Calculated properties

When a defect pair of an yttrium substitutional on aluminum and a germanium substitutional on aluminum (Y_{Al}–Ge_{Al}) in α-Al2O3 (charge 0, spin 1/2, about C3 symmetry, nucleus: O with 4 Al at 1.86 to 2.00 Å, 4.73 Å from the atom with the most spin, mean of 3 alike) is calculated with HSE06 (remark: this charge is never the stable one), the isotropic ¹⁷O HFCC is -4.07 MHz, the uniaxial hyperfine constant b of the oxygen-17 nucleus (A∥ = a + 2b) is -0.59 MHz, the eQV_zz/h at the ¹⁷O nucleus is 2.53 MHz, the electric field gradient asymmetry parameter is 0.39, the integrated spin magnetization in the atom's Voronoi volume is 0.004 electrons and the PAW-sphere p spin population of the atom is 0.002 electrons.